DFT results

r2SCAN+rVV10 predicts that the (010) surface of GaAlO3 [Cc] (5.6 Å film) has an ionization potential of 7.35 eV.
PW91 gives the (11-20) surface plane of ordered Sc0.5In0.5N [P3m1, trigonal] (t_film = 5.3 Å) (remark: doubtful: it includes the strain energy of another functional's geometry) a surface energy of 1.46 J/m².
DFT (PBEsol) gives a neutral Hf vacancy (site 1 of 2) in Hf3ZrC4 [Pmmm] (32-atom cell, from the pure elements) (remark: doubtful: it includes the strain energy of another functional's geometry) a defect formation energy of 9.54 eV.
DFT (PBEsol) gives NbVSe4 [Cmmm, orthorhombic] a density of states within about 0.2 eV of the Fermi level of 0.723 states/eV per atom, a spin polarisation near the Fermi level of 16.24 % and a largest spin moment on one atom of 0.404 μB.